First-principles data

According to r2SCAN+rVV10, dicarbonyl(methylcyclopentadienyl)(nitrosyl)molybdenum adsorbed on bare Pt(111) (1.07 nm² cell) (remark: its electronic state is in doubt) has a minimum interatomic distance between C of the adsorbed molecule and Pt of the substrate surface of 1.97 Å, a minimum interatomic distance between Mo of the adsorbed molecule and Pt of the substrate surface of 2.92 Å, a maximum Mo-C bond elongation upon adsorption of 9 % and a Bader charge of the adsorbate of 0.29 e.